Simulation summary

Calculations on C₂₄H₂₀Cl₂O₂ (space group P-1) with r2SCAN + SOC yield a r²SCAN energy gap with spin-orbit interaction of 2.62 eV.

Calculations on Cd₂Nb₂O₇ (space group Ima2) with r2SCAN + SOC yield a r²SCAN energy gap with spin-orbit interaction of 2.57 eV.

Calculations on AgHf2(PO4)3 (space group R-3c) with r2SCAN + SOC yield a r²SCAN energy gap with spin-orbit interaction of 4.30 eV.

With r2SCAN + SOC, we obtain for SrZn₂Ti₂O₇ (space group Imm2) a r²SCAN energy gap with spin-orbit interaction of 2.93 eV.

Calculations on Na₂MgCuH₅ (space group Cmc2₁) with r2SCAN + SOC yield a r²SCAN energy gap with spin-orbit interaction of 2.70 eV.

With r2SCAN + SOC, we obtain for Li₃SbS₃ (space group Pna2₁) a r²SCAN energy gap with spin-orbit interaction of 2.66 eV.

With r2SCAN + SOC, we obtain for Y(OH)₂I (space group P2₁/m) a r²SCAN energy gap with spin-orbit interaction of 2.78 eV.

With r2SCAN + SOC, we obtain for C₈H₈Cl₂O₆ (space group P2₁/c) a r²SCAN energy gap with spin-orbit interaction of 3.06 eV.

Calculations on CsK2Au3Bi2 (space group R-3m) with r2SCAN + SOC yield a r²SCAN energy gap with spin-orbit interaction of 0.76 eV.

Calculations on C13H11ClO4 (space group P-1) with r2SCAN + SOC yield a r²SCAN energy gap with spin-orbit interaction of 2.50 eV.

With r2SCAN + SOC, we obtain for MoOCl4 (space group P-1) a r²SCAN energy gap with spin-orbit interaction of 1.57 eV.

With r2SCAN + SOC, we obtain for LiTlCdTe₂ (space group C2/m) a r²SCAN energy gap with spin-orbit interaction of 1.47 eV.

With r2SCAN + SOC, we obtain for C₁₄H₁₂O₂S₂ (space group P-1) a r²SCAN energy gap with spin-orbit interaction of 3.36 eV.

Calculations on HgRe2O8 (space group P-3) with r2SCAN + SOC yield a r²SCAN energy gap with spin-orbit interaction of 3.29 eV.

Calculations on HgAu2Se2 (space group C2/m) with r2SCAN + SOC yield a r²SCAN energy gap with spin-orbit interaction of 1.50 eV.

With r2SCAN + SOC, we obtain for RbGa(SeO₄)₂ (space group C2/m) a r²SCAN energy gap with spin-orbit interaction of 3.77 eV.

Calculations on Ba₈Bi₄O₁₇ (space group Cm) with r2SCAN + SOC yield a r²SCAN energy gap with spin-orbit interaction of 1.29 eV.

Calculations on C7H4Ag2O6S (space group P-1) with r2SCAN + SOC yield a r²SCAN energy gap with spin-orbit interaction of 3.03 eV.

Calculations on C₂O₂N₂Br₂ (space group P2₁2₁2₁) with r2SCAN + SOC yield a r²SCAN energy gap with spin-orbit interaction of 3.27 eV.

Calculations on K₂PbTeO₆ (space group R3) with r2SCAN + SOC yield a r²SCAN energy gap with spin-orbit interaction of 2.16 eV.

Calculations on KLuMo₂O₈ (space group P-3m1) with r2SCAN + SOC yield a r²SCAN energy gap with spin-orbit interaction of 4.29 eV.

Calculations on BiCuGe₂S₆ (space group C2/c) with r2SCAN + SOC yield a r²SCAN energy gap with spin-orbit interaction of 0.83 eV.

With r2SCAN + SOC, we obtain for Ba₆AsP₃ (space group R3) a r²SCAN energy gap with spin-orbit interaction of 1.14 eV.

Calculations on NaCuSnS₃ (space group P2₁/m) with r2SCAN + SOC yield a r²SCAN energy gap with spin-orbit interaction of 0.22 eV.